Formula, Symmetry, Case, Method, Remark, Result
AlMg2AgSe4, "I-42m, No. 121", neutral V_Mg defect, r2SCAN+rVV10, -, change in net magnetic moment per vacancy 2 Bohr magnetons
SnZrSe4, "P2/m, No. 10", -, DFT-r2SCAN, -, volume per atom 27.6 Å³ per atom
Sc5Hf5Si6, Amm2, -, r2SCAN+rVV10, 45% if the elements aren't told apart, proportion of the equilibrium particle surface occupied by the dominant facet type 30 %
Sc2BiO2, "I4/mmm, No. 139", -, DFT-r2SCAN, -, proportion of the equilibrium crystal habit covered by {001} faces 9 %
BaLiP, "P6_3/mmc, No. 194", (10-10) face, r2SCAN+rVV10, -, surface energy per unit area 0.67 J/m2
SnZnCu2Se2S2, "Fmm2, No. 42", -, "r2SCAN, harmonic", -, "frequency of the lowest-lying optic mode at the Brillouin-zone centre (r²SCAN, imaginary taken as negative) 64 cm-1; r2SCAN wavenumber of the highest optical mode at Γ excluding the non-analytical term 316 cm-1; minimum r2SCAN phonon frequency at cell-doubling zone-boundary points (negative if imaginary) 46 cm-1; maximum phonon frequency (r2SCAN) 328 cm-1; avg. phonon freq. (DFT, r2SCAN) 169 cm-1; upper-to-lower edge frequency ratio of the lowest phonon band gap (r2SCAN, 1 if no gap) 1.04"
Ga3Co2, "P-3m1, No. 164", (01-12) face, DFT-r2SCAN, -, E_vac − E_F 4.67 eV
CdCaBaSe3, "Cmcm, No. 63", -, DFT-HSE06, -, computed band gap E_g 2.72 eV